Computed values

Y₄IrIn (F4̄3m) | PBEsol | ΔHf: -0.59 eV/atom
Ti₂PtPd (Cmmm), Au_Pd defect, 1 out of 8 | PBEsol | N(E) within ~0.4 eV of EF: 1.060 states/eV per atom
BaPd₂Al₅(010) surface (Immm), 11.0 Å thick | BEEF-vdW | workfunction: 3.68 eV
Sr₂MgSb₂ (Cmc2₁) | HISS | electron effective mass: 0.30 m_e
KTlS (P21/m), (100) surface, 22.2 Å film | PBEsol | EA: 1.86 eV
Y₄RuPt₃(110) surface (P4/mmm), 4.8 Å thick | r²SCAN | surface energy σ: 1.17 J m⁻²
TaWO₄ (Cm) | optB88-vdW (remark: doubtful: it includes the strain energy of another functional's geometry) | ΔHf: -2.37 eV/atom
double perovskite LiLa₂SbO₆(010) surface, 5.7 Å thick | HSEsol+SOC | EA: 2.41 eV